Simulation summary

## clean (110) facet of NiAl, ordered monolayer of the thiol C2H6S (R-SH → RS* + ½ H2, R = ethyl), molecules packed at 4.33 per nm², 1 to a cell
r2SCAN+rVV10 on rev-vdW-DF2 geometries results
remark: not checked against measurements
energy of reaction per attached molecule starting from the unfunctionalised substrate and the gas (negative if downhill): -1.30 eV
Φ_bare: 4.86 eV

## clean (100) facet of MgO, ordered monolayer of the thiol C4H10S (R-SH → RS* + H*, R = butyl, H* on a surface anion), molecules packed at 3.79 per nm², 1 to a cell
rev-vdW-DF2 results
remark: not checked against measurements; protons moved, so the layer isn't quite the equation's product
energy of reaction per attached molecule starting from the unfunctionalised substrate and the gas (negative if downhill): -0.73 eV
ΔE_rxn per unit area (vs uncoated surface + gas, negative if exothermic): -2.7 eV/nm²

## clean rutile TiO2 (110) surface, ordered monolayer of the thiol C12H10S (R-SH → RS* + H*, R = biphenyl-4-yl, H* on a surface anion), molecules packed at 5.23 per nm², 2 to a cell
rev-vdW-DF2 results
remark: not checked against measurements; sensitive to the slab's thickness; not every molecule is bonded to the surface; protons moved, so the layer isn't quite the equation's product
energy of reaction per attached molecule starting from the unfunctionalised substrate and the gas (negative if downhill): -1.03 eV
ΔE_rxn per unit area (vs uncoated surface + gas, negative if exothermic): -5.4 eV/nm²

## clean (110) facet of RuAl, ordered monolayer of the carboxylic acid C8H8O2 (R-COOH → RCOO* + ½ H2, R = benzyl), molecules packed at 3.19 per nm², 2 to a cell
r2SCAN+rVV10 on rev-vdW-DF2 geometries results
remark: not checked against measurements; r2SCAN+rVV10's magnetism here may be an artefact; a ring has leant over, and binds through its carbons
energy of reaction per attached molecule starting from the unfunctionalised substrate and the gas (negative if downhill): -2.25 eV

## Al(111) (clean surface), ordered monolayer of the phosphonic acid C6H2F5O3P (R-PO(OH)2 → RPO3H* + ½ H2, R = pentafluorophenyl), molecules packed at 2.9 per nm², 1 to a cell
optB88-vdW on rev-vdW-DF2 geometries results
remark: not checked against measurements; a thicker slab binds a little more weakly
energy of reaction per attached molecule starting from the unfunctionalised substrate and the gas (negative if downhill): -3.04 eV

## Au(111) (clean surface), ordered monolayer of the carboxylic acid C12H24O3 (R-COOH → RCOO* + ½ H2, R = 11-hydroxyundecyl), molecules packed at 3.92 per nm², 2 to a cell
r2SCAN+rVV10 on rev-vdW-DF2 geometries results
remark: not checked against measurements; without the herringbone reconstruction
energy of reaction per attached molecule starting from the unfunctionalised substrate and the gas (negative if downhill): -0.86 eV
Φ_bare: 5.30 eV

## Co(0001) (clean surface), ordered monolayer of the phosphonic acid C12H24F3O3P (R-PO(OH)2 → RPO3H* + ½ H2, R = 12,12,12-trifluorododecyl), molecules packed at 3.81 per nm², 1 to a cell
optB88-vdW on rev-vdW-DF2 geometries results
remark: not checked against measurements
energy of reaction per attached molecule starting from the unfunctionalised substrate and the gas (negative if downhill): -3.12 eV

## clean (100) facet of ZrN, ordered monolayer of the carboxylic acid C13H26O2 (R-COOH → RCOO* + ½ H2, R = dodecyl), molecules packed at 3.82 per nm², 2 to a cell
optB88-vdW on rev-vdW-DF2 geometries results
remark: not checked against measurements
energy of reaction per attached molecule starting from the unfunctionalised substrate and the gas (negative if downhill): -4.45 eV